Simulation summary

Ba₂FeCu₃Ga₁₀ [Cm, monoclinic], at a pressure of 5 GPa by GGA-PBEsol → density of states within about 0.4 eV of the Fermi energy 0.373 states/eV per atom
ZrPtGe [Pnma, orthorhombic], ε_biax = -1% in the (001) plane by GGA-PBEsol → density of states within about 0.4 eV of the Fermi energy 0.279 states/eV per atom, total energy per atom referenced to zero strain 3.632 meV/atom, average of the two in-plane principal stresses (tension taken as positive) -3.317 GPa
Ni₃Pt₅Si₄ [I4̄2m, tetragonal], I4̄2m-ordered, unlike-pair fraction 75% by optPBE-vdW → density of states within about 0.4 eV of the Fermi energy 0.412 states/eV per atom
Ba3Ni2O6 [I4/mmm], -1.6% biaxial strain in the (100) plane by GGA-PBEsol → density of states within about 0.4 eV of the Fermi energy 0.616 states/eV per atom, spin polarization P close to the Fermi level 1.62 %, maximum site-projected spin moment 0.413 μ_B